Compound	Symmetry	System	Theory	Result
Ta2Si	I4/mcm, #140	(100) biaxial strain, ε = +3%	PBE	DOS near EF (about ±0.2 eV) 0.531 states/eV per atom
Pt3S2Se4	C2/m, #12	-	LDA	DOS near EF (about ±0.2 eV) 0.170 states/eV per atom
AlCu	R-3m, #166	-	PBE	DOS near EF (about ±0.2 eV) 0.313 states/eV per atom; average vF 9.725 10⁵ m/s; structural energy difference relative to the P-1 form 102.2 meV atom⁻¹
FeMn2CSn	P4/mmm, #123	-	PBEsol	DOS near EF (about ±0.2 eV) 0.959 states/eV per atom; spin polarization around the Fermi energy -18.49 %; maximum spin magnetic moment on a single atom 1.245 μB
MoReSe4	P-6m2, #187	with the lattice vectors of MoReS4	rev-vdW-DF2	DOS near EF (about ±0.2 eV) 0.457 states/eV per atom
SnMoSe2Te2	-	nanosheet	PBE	DOS near EF (about ±0.2 eV) 0.414 states/eV per atom
Ba2BiTaO6	P4/mmm, #123	-	PW91	DOS near EF (about ±0.2 eV) 0.090 states/eV per atom
PdNi3Si4	Pm	+2.25% biaxial strain in the (100) plane	r2SCAN	DOS near EF (about ±0.2 eV) 0.298 states/eV per atom